- AlN (F-43m), in shear on (111) along [-1-12], other stresses relaxed: r2SCAN (remark: past the first instability in r2SCAN) shortest Al-N distance (among the unstrained crystal's neighbours, at the highest stress) 1.84 Å, longest Al-N distance (among the unstrained crystal's neighbours, at the highest stress) 2.01 Å